Calculated properties

We ran PBEsol on Mg₂AsBr [R3m] and found that its bulk modulus is 28 GPa.
We ran PBE on W₂Mo₃ [C2/m] and found that its formation energy is 0.00 eV per atom.
We ran PBE on a nanosheet of Mo₂TeS₃ and found that its mean distance to the nearest neighbour is 2.464 Å, its height between the outermost atoms is 3.899 Å, its lattice constant a is 6.508 Å, its lattice constant b is 11.28 Å and its mean distance from Te to its 3 nearest neighbours is 2.722 Å.
When Zr₂Si(101) [I4/mcm] (10.3 Å film) is calculated with SevenNet-l3i5 (machine-learned potential), the surface energy is 1.72 J/m².